{"formula": "In2 Sn1 Te1", "sg": "I-42d", "xc": "hybrid DFT (HSE06)", "computed band gap [eV]": 0.34}
{"formula": "Ge1 In2 N4 Zn1", "sg": "I-42m", "xc": "hybrid DFT (HSE06)", "computed band gap [eV]": 1.56}